DFT results

* Tl2PbSnICl5 (Pmmm, No. 47): DFT (LDA) hole mass (harmonic mean over directions) 0.121 m_e
* GaBNP (P-6m2, No. 187): PBE+D3(BJ) (remark: without LO-TO splitting) highest zone-center phonon frequency 965 cm-1